[rMS-RPBEl] ZnZr4Hf (P4/mmm, #123): density of electronic states g(E) within roughly 0.2 eV on either side of the Fermi level = 1.286 states/eV per atom
[optB88-vdW] Y2Re2CSi2 (C2/m): density of electronic states g(E) within roughly 0.2 eV on either side of the Fermi level = 0.545 states/eV per atom
[GAM] Ni7Zr (P-6m2, #187): density of electronic states g(E) within roughly 0.2 eV on either side of the Fermi level = 1.466 states/eV per atom, spin polarization near the Fermi level = -69.44 %, highest spin moment of any atom = 0.676 μB
[HSE06] IrPtAg2Al4 (P4mm), +1.5% uniaxial strain along [100]: density of electronic states g(E) within roughly 0.2 eV on either side of the Fermi level = 0.214 states/eV per atom, strain energy Es = 1.613 meV atom⁻¹, uniaxial normal stress (compression negative) = 2.160 GPa